Simulation summary

crystal, space group, theory, result
V2AlSb3, P-4m2, r2SCAN+SOC, μ_orb of V (spins ∥ c) 0.003 μB
titanite-type MnSi2O5, -, r2SCAN+SOC, orbital moment μ_L of Mn for b-axis magnetisation 0.002 μB; Mn orbital moment for magnetization along [1 0 −0.18] 0.002 μB
Cr3MnRh4, I4/mmm, r2SCAN+SOC, μ_orb of Mn (spins ∥ c) 0.016 μB; Mn orbital moment for magnetization along the a axis 0.018 μB
ScCr2B6, P6/mmm, r2SCAN+SOC, μ_orb of Cr (spins ∥ c) -0.003 μB; Cr orbital moment for magnetization along the a axis -0.014 μB
Mo2NiPt8, C2/m, r2SCAN+SOC, Mo orbital moment for magnetization along [0.47 0 1] -0.007 μB; Ni orbital moment for magnetization along [0.47 0 1] 0.028 μB; orbital moment μ_L of Mo for b-axis magnetisation -0.008 μB; orbital moment μ_L of Ni for b-axis magnetisation 0.037 μB
Cu2FeInS4, I-42m, r2SCAN+SOC, Cu orbital moment for magnetization along [0 1 0.41] 0.004 μB; Fe orbital moment for magnetization along [0 1 0.41] 0.041 μB; Fe orbital moment for magnetization along the a axis 0.040 μB
Mn3NiIr12, P4/mmm, r2SCAN+SOC, μ_orb of Ni (spins ∥ c) -0.020 μB; m_orb(Ni) for M ∥ [110] -0.017 μB
ZrFe6Ge6, P6/mmm, r2SCAN+SOC, μ_orb of Fe (spins ∥ c) 0.057 μB; Fe orbital moment for magnetization along the a axis 0.059 μB
VPd6Zn, P4/mmm, r2SCAN+SOC, μ_orb of V (spins ∥ c) 0.020 μB; V orbital moment for magnetization along the a axis 0.013 μB
SrCrMnP2, I-4m2, r2SCAN+SOC, μ_orb of Mn (spins ∥ c) 0.011 μB; Cr orbital moment for magnetization along the a axis -0.015 μB; Mn orbital moment for magnetization along the a axis 0.010 μB
FeNi2Pt8, C2/m, r2SCAN+SOC, Fe orbital moment for magnetization along [−0.12 0 1] 0.071 μB; Ni orbital moment for magnetization along [−0.12 0 1] 0.023 μB; Fe orbital moment for magnetization along [0.87 0 1] 0.069 μB; Ni orbital moment for magnetization along [0.87 0 1] 0.033 μB
Co3Ni4Rh, C2/m, r2SCAN+SOC, Rh orbital moment for magnetization along [0.94 0 1] 0.041 μB; Rh orbital moment for magnetization along [−0.01 0 1] 0.051 μB
Ta4MnNi, I422, r2SCAN+SOC, μ_orb of Ta (spins ∥ c) -0.006 μB; μ_orb of Mn (spins ∥ c) -0.004 μB; μ_orb of Ni (spins ∥ c) 0.015 μB; Ta orbital moment for magnetization along the a axis -0.014 μB
Y2NiRh3, P63/mmc, r2SCAN+SOC, μ_orb of Rh (spins ∥ c) 0.013 μB; Rh orbital moment for magnetization along the a axis 0.020 μB
Co2RhIr, P4mm, r2SCAN+SOC, μ_orb of Rh (spins ∥ c) 0.029 μB; μ_orb of Ir (spins ∥ c) 0.061 μB; Rh orbital moment for magnetization along the a axis 0.033 μB; Ir orbital moment for magnetization along the a axis 0.063 μB
SrCrTeO6, P-31c, r2SCAN+SOC, Cr orbital moment for magnetization along [1 −0.26 −0.98] -0.031 μB; Cr orbital moment for magnetization along [1 0.61 0.15] -0.031 μB
LaFe2P2, I4/mmm, r2SCAN+SOC, m_orb(Fe) for M ∥ [1 −1 0] 0.066 μB; μ_orb of Fe (spins ∥ c) 0.057 μB
CoPd2, Immm, r2SCAN+SOC, orbital moment μ_L of Pd for b-axis magnetisation 0.029 μB; μ_orb of Pd (spins ∥ c) 0.026 μB
ScHf2Fe, Cmcm, r2SCAN+SOC, μ_orb of Sc (spins ∥ c) 0.008 μB; μ_orb of Hf (spins ∥ c) -0.035 μB; μ_orb of Fe (spins ∥ c) 0.020 μB; Sc orbital moment for magnetization along the a axis -0.009 μB
TiFe14Ge, Cmmm, r2SCAN+SOC, μ_orb of Ti (spins ∥ c) -0.017 μB; orbital moment μ_L of Ti for b-axis magnetisation -0.016 μB
FeAu4, I4/mmm, r2SCAN+SOC, μ_orb of Fe (spins ∥ c) 0.043 μB; Fe orbital moment for magnetization along the a axis 0.009 μB
MnZnAl2, I4/mmm, r2SCAN+SOC, μ_orb of Mn (spins ∥ c) 0.015 μB; Mn orbital moment for magnetization along the a axis 0.015 μB
Mn2Pd2Pt, Immm, r2SCAN+SOC, Mn orbital moment for magnetization along [1 0 0.52] 0.018 μB; orbital moment μ_L of Mn for b-axis magnetisation 0.020 μB
ordered TiMnFeGe0.5Si0.5, P-4m2, r2SCAN+SOC, μ_orb of Mn (spins ∥ c) 0.021 μB; μ_orb of Fe (spins ∥ c) 0.051 μB; Mn orbital moment for magnetization along the a axis 0.021 μB; Fe orbital moment for magnetization along the a axis 0.051 μB
Pt2CrAl, P4/mmm, r2SCAN+SOC, Cr orbital moment for magnetization along the a axis 0.038 μB
L21 Ru2CrSi, -, r2SCAN+SOC, μ_orb of Cr (spins ∥ c) -0.006 μB; Cr orbital moment for magnetization along the a axis -0.006 μB
WCrP2, Pmc21, r2SCAN+SOC, Cr orbital moment for magnetization along the a axis 0.044 μB; orbital moment μ_L of Cr for b-axis magnetisation 0.019 μB
Hf4CoGe, P4/mcc, r2SCAN+SOC, μ_orb of Co (spins ∥ c) 0.000 μB; m_orb(Co) for M ∥ [110] 0.014 μB
Ni3Pt4Zn, I4/mmm, r2SCAN+SOC, μ_orb of Pt (spins ∥ c) 0.065 μB; Pt orbital moment for magnetization along the a axis 0.084 μB
Cr2N, I41/amd, r2SCAN+SOC, μ_orb of Cr (spins ∥ c) -0.011 μB; Cr orbital moment for magnetization along the a axis -0.015 μB
TiNbFe2, P4/mmm, r2SCAN+SOC, μ_orb of Ti (spins ∥ c) -0.018 μB; μ_orb of Nb (spins ∥ c) -0.017 μB; μ_orb of Fe (spins ∥ c) 0.037 μB; Ti orbital moment for magnetization along the a axis -0.022 μB; Fe orbital moment for magnetization along the a axis 0.037 μB
MoMn2Pd9, P4/mmm, r2SCAN+SOC, μ_orb of Mo (spins ∥ c) -0.001 μB; μ_orb of Mn (spins ∥ c) 0.015 μB; Mo orbital moment for magnetization along the a axis -0.002 μB; Mn orbital moment for magnetization along the a axis 0.016 μB